Computed values

crystal, space group, case, theory, result, expt.
MgH12TeO9, R3, -, TASK, theoretical Eg 5.53 eV, -
Ba₂Mg₂PBiO, "Cm, #8", -, DFT-LDA, electron effective mass 0.28 m_0, -
BaAgNiAl₅, "C2/m, #12", -1.5% uniaxial strain parallel to [010], GGA-PBEsol, mean density of states in a window of roughly ±0.4 eV centred on EF 0.327 states/eV per atom; energy relative to the unstrained structure 1.634 meV atom⁻¹; axial stress under uniaxial loading (tensile positive) -1.750 GPa, -
Hf₂ZrCo₉, "R3̄m, #166", -, GGA-PBEsol, average volume per atom 12.3 A^3/atom, -
TiPdGe, "P6̄m2, #187", -, r2SCAN meta-GGA, mean density of states in a window of roughly ±0.2 eV centred on EF 0.486 states/eV per atom; Hill-averaged shear modulus GH 62.22 GPa; Young's modulus E in the Hill approximation 165.3 GPa; elastic tensor component C11 280.1 GPa; elastic tensor component C12 165.4 GPa; elastic tensor component C13 90.41 GPa, -
brookite TiO₂, -, "[010], [001] shear strain component = +6.75%", r2SCAN meta-GGA, theoretical Eg 2.86 eV, "unstrained TiO2 (brookite, Pbca): band gap 3.2 eV (approximate)"
MgAl₂Te₄, "Ama2, #40", at the lattice parameters of MgGa₂Te₄, sX-LDA, theoretical lowest direct bandgap 1.301 eV, -
BaAg2GeSSe3, Cm, "-2.25% uniaxial strain along [100], other dimensions held", HSE06 hybrid DFT, average nearest-neighbor distance 2.502 Å; minimum first-shell distance around Ge 2.209 Å; distance from germanium to the furthest atom in its first coordination sphere 2.349 Å, -